Simulation summary

Sr4Pd2Al3 (space group C2/m, No. 12)
functional: DFT (r2SCAN)
ε′(633 nm): -7.8
Im(ε) at 633 nm: 9.3

Nb3In (space group P4/mmm, No. 123)
functional: DFT (r2SCAN)
ε′(633 nm): -1.3
Im(ε) at 633 nm: 31

Ti2Nb2In (space group C2/m, No. 12)
functional: DFT (r2SCAN)
ε′(633 nm): 2.4
Im(ε) at 633 nm: 26

LiAcMgPt2 (space group I-4m2)
functional: DFT (r2SCAN)
ε′(633 nm): -2.4
Im(ε) at 633 nm: 12

La3Rh2 (space group P-3m1, No. 164)
functional: DFT (r2SCAN)
ε′(633 nm): 4.1
Im(ε) at 633 nm: 19

BaCa2LaNi (space group P4/mmm, No. 123)
functional: DFT (r2SCAN)
ε′(633 nm): -2.5
Im(ε) at 633 nm: 15

CaAgZnGa2 (space group I-4m2, No. 119)
functional: DFT (r2SCAN)
ε′(633 nm): -5.9
Im(ε) at 633 nm: 12

V6RuGe (space group Pm-3, No. 200)
functional: DFT (r2SCAN)
ε′(633 nm): -6.8
Im(ε) at 633 nm: 29

ordered SrGa1.5Al2.5 (space group Ibam, No. 72)
functional: DFT (r2SCAN)
ε′(633 nm): 8.2
Im(ε) at 633 nm: 32

La5RhSe4 (space group I4/mmm, No. 139)
functional: r²SCAN+rVV10
ε′(633 nm): 1.2
Im(ε) at 633 nm: 4.1

WCo2Ni (space group P4/mmm, No. 123)
functional: DFT (r2SCAN)
ε′(633 nm): 3.3
Im(ε) at 633 nm: 48

YNi6As4 (space group P-6m2, No. 187)
functional: DFT (r2SCAN)
ε′(633 nm): 2.4
Im(ε) at 633 nm: 14

Y7S8 (space group Fm-3m, No. 225)
functional: DFT (r2SCAN)
ε′(633 nm): -2.8
Im(ε) at 633 nm: 1.3

Y3MgRhIr2Zn2 (space group Amm2, No. 38)
functional: DFT (r2SCAN)
ε′(633 nm): -2.0
Im(ε) at 633 nm: 20

ZnIn2Ga8 (space group P4/mmm, No. 123)
functional: DFT (r2SCAN)
ε′(633 nm): -38
Im(ε) at 633 nm: 23

Y2AgGa9 (space group P4/mmm)
functional: DFT (r2SCAN)
ε′(633 nm): -18
Im(ε) at 633 nm: 39